Calculated properties

Formula & System & Functional & Remark & Result \\
\hline
CH3C(CH)N adsorbed on Mo(111) & - & RPBE//rev-vdW-DF2 & the same calculation in rev-vdW-DF2 missed its lab check & formation energy referenced to gas-phase CH$_{4}$, NH$_{3}$ and H$_{2}$ 2.68 eV \\
SiOH adsorbed on the Ru(0001) surface & - & optB88-vdW//rev-vdW-DF2 & the same calculation in rev-vdW-DF2 missed its lab check & formation energy referenced to gas-phase H$_{2}$O, SiH$_{4}$ and H$_{2}$ -2.47 eV \\
Cl on O's site in amorphous InGaZnO4 & at an O site originally bonded to Ga at 1.93 Å, Zn at 1.95 Å, Ga at 1.97 Å, Fermi level at the conduction band minimum, against ½Cl2 and ½O2 & HISS & a learned potential made the glass; not checked against measurements; one site in one model & defect formation energy, q = +1 1.07 eV \\